| formula | space group | case | method | remark | formation energy [eV] |
|---|---|---|---|---|---|
| HfPt6Cu | P4/mmm, No. 123 | neutral hafnium vacancy, vs. pure elements, 32 atoms/cell | HSE06 hybrid DFT | doubtful: it includes the strain energy of another functional's geometry | 6.26 |
| Ga7PAs6 | Cm, No. 8 | neutral gallium vacancy (site 6 of 7), vs. pure elements, 42 atoms/cell | PET-OMat-S (machine-learned potential) | - | 2.84 |
| TaWMo2Se8 | Cm | neutral Mo-on-Se antisite (site 8 of 8), 24-atom cell, from the pure elements | OFR2 | doubtful: it includes the strain energy of another functional's geometry | 3.91 |
| KP2BiS6 | P21, No. 4 | neutral phosphorus vacancy (site 2 of 2), vs. pure elements, 40 atoms/cell | PET-OMat-S (machine-learned potential) | - | 2.11 |
| MnRu2As | P4/mmm, No. 123 | neutral manganese antisite on the ruthenium site, vs. pure elements, 32 atoms/cell | r2SCAN meta-GGA | doubtful | 0.18 |
| Cd5ZnS2Se4 | Cm, No. 8 | neutral sulfur vacancy (site 1 of 2), vs. pure elements, 36 atoms/cell | DFT (PBEsol) | - | 2.69 |
| Ca2RhPd3Ge4 | P-4m2, No. 115 | neutral palladium vacancy (4-fold site), vs. pure elements, 40 atoms/cell | MS2 | doubtful: it includes the strain energy of another functional's geometry | 1.97 |
| Ba4Ag2Ga | R-3m, No. 166 | neutral silver vacancy, vs. pure elements, 28 atoms/cell | DFT (PBEsol) | - | 0.64 |
| RuPt | P4/nmm, No. 129 | neutral ruthenium vacancy, Ru-rich limit, 36-atom supercell | HSE06 hybrid DFT | doubtful: it includes the strain energy of another functional's geometry | 2.60 |
| TaNb2WP4 | Pmm2, No. 25 | neutral niobium vacancy (site 1 of 2), vs. pure elements, 32 atoms/cell | DFT (PBEsol) | - | 4.05 |
| Hf2ZrS4Se2 | P-3m1, No. 164 | neutral zirconium self-interstitial, vs. pure elements, 36 atoms/cell | HSE06+D3(BJ) | doubtful: it includes the strain energy of another functional's geometry | -1.80 |
| PbPdF4 | I4/mcm, No. 140 | neutral palladium self-interstitial, vs. pure elements, 24 atoms/cell | r2SCAN meta-GGA | - | 2.23 |
| Ti5Ru6Zn | Immm, No. 71 | neutral zinc antisite on the ruthenium site (next to 6 Ru, 6 Ti and 2 Zn), vs. pure elements, 24 atoms/cell | r²SCAN+SOC | doubtful: it includes the strain energy of another functional's geometry | 0.86 |
| SrCo2Ga3 | Cmcm | neutral Co interstitial, 24-atom cell, from the pure elements | HSE06 hybrid DFT | doubtful: it includes the strain energy of another functional's geometry | -2.17 |
| Sn3Ge5Se2Te6 | Cm, No. 8 | neutral tin vacancy (site 3 of 3), vs. pure elements, 48 atoms/cell | DFT (PBEsol) | - | 0.82 |
| Y2VAsO8 | I-4m2, No. 119 | neutral yttrium vacancy (site 1 of 2), vs. pure elements, 36 atoms/cell | BEEF-vdW | doubtful: it includes the strain energy of another functional's geometry | 15.50 |